DD-RSH-CAM predicts that P(Se) (3-fold site) in Bi₂Se₃O₁₀ (C2/c, monoclinic) (1 out of 6) has a calculated largest energy gap near the Fermi level of 3.752 eV, a calculated energy of the lowest unoccupied state relative to the highest occupied state of 3.752 eV, a net spin magnetization integrated over the cell of 1 μB and a largest atomic spin magnetic moment of 0.199 μB.

HSE06 predicts that a neutral Li interstitial in elpasolite-type K2LiFeF6 (Fm-3m) (30-atom cell) (remark: doubtful: the run may have ended in a false, metastable or unconverged electronic or spin state) has a calculated largest energy gap near the Fermi level of 3.355 eV, a calculated energy of the lowest unoccupied state relative to the highest occupied state of 0.000 eV and a largest atomic spin magnetic moment of 4.241 μB.

DSH gives V₃SrO₇ (Pmmn, orthorhombic) (remark: doubtful) a calculated largest energy gap near the Fermi level of 5.997 eV.

HSE06 gives Na3InSb2 (P21/c) a calculated largest energy gap near the Fermi level of 0.900 eV and a calculated energy of the lowest unoccupied state relative to the highest occupied state of 0.900 eV.